1. Se at the Σ9 (221)[1-10] symmetric tilt grain boundary in fcc Cu, substituting for Cu 1.6 Å from the boundary plane, one solute atom per 0.77 nm²: r²SCAN (remark: this method missed its lab check) solute segregation energy, referenced to a substitutional site in bulk Cu (negative values favour segregation) -0.37 eV